[r2SCAN] Ti₆TaPd₉ in No. 51, interstitial C: interstitial carbon binding energy = 0.64 eV, lattice volume expansion due to a single carbon interstitial = 6.7 Å^3, Δμ_tot of the cell upon incorporation of a single C atom = -6.23 μ_B
[r2SCAN] RuPt4 in R-3m, interstitial C: interstitial carbon binding energy = -0.36 eV, lattice volume expansion due to a single carbon interstitial = 6.8 Å^3, Δμ_tot of the cell upon incorporation of a single C atom = 0.00 μ_B
[r2SCAN] Mg₂Ni₃Ge in No. 166, interstitial C: interstitial carbon binding energy = -2.36 eV, lattice volume expansion due to a single carbon interstitial = 10.1 Å^3, Δμ_tot of the cell upon incorporation of a single C atom = 0.00 μ_B
[r2SCAN] Ta₆Ni₁₆Ga₄Ge₃ in No. 139, interstitial C: interstitial carbon binding energy = 2.01 eV, lattice volume expansion due to a single carbon interstitial = 1.2 Å^3, Δμ_tot of the cell upon incorporation of a single C atom = 0.00 μ_B
[r2SCAN] La15Pt44B16 in P4/mmm, interstitial C: interstitial carbon binding energy = 2.05 eV, lattice volume expansion due to a single carbon interstitial = 1.4 Å^3, Δμ_tot of the cell upon incorporation of a single C atom = 0.00 μ_B
[r2SCAN] Tb2MgNi9Zn3B3 in P6/mmm, interstitial C (remark: in a cell of 36 atoms): interstitial carbon binding energy = -2.30 eV, lattice volume expansion due to a single carbon interstitial = 10.1 Å^3
[r2SCAN] PdPt₄ in No. 166, interstitial C: interstitial carbon binding energy = -0.66 eV, lattice volume expansion due to a single carbon interstitial = 7.1 Å^3, Δμ_tot of the cell upon incorporation of a single C atom = -17.38 μ_B
[r2SCAN] Ni₃Ga₂Ge in No. 194, interstitial C: interstitial carbon binding energy = -2.86 eV, lattice volume expansion due to a single carbon interstitial = 10.5 Å^3, Δμ_tot of the cell upon incorporation of a single C atom = 0.00 μ_B
[r2SCAN] L12 Pd₃Au in No. 221, interstitial C: interstitial carbon binding energy = -0.36 eV, lattice volume expansion due to a single carbon interstitial = 6.8 Å^3, Δμ_tot of the cell upon incorporation of a single C atom = -3.68 μ_B
[r2SCAN] Zr₆Pd₁₆Al₇ in No. 225, interstitial C: interstitial carbon binding energy = 1.56 eV, lattice volume expansion due to a single carbon interstitial = -0.9 Å^3, Δμ_tot of the cell upon incorporation of a single C atom = 0.00 μ_B
[r2SCAN] HfNi4Si2 in P42/mnm, interstitial C: interstitial carbon binding energy = -1.72 eV, lattice volume expansion due to a single carbon interstitial = 8.1 Å^3, Δμ_tot of the cell upon incorporation of a single C atom = 0.00 μ_B
[r2SCAN] Ni₄GeSi in No. 31, interstitial C: interstitial carbon binding energy = -2.71 eV, lattice volume expansion due to a single carbon interstitial = 8.0 Å^3, Δμ_tot of the cell upon incorporation of a single C atom = 0.00 μ_B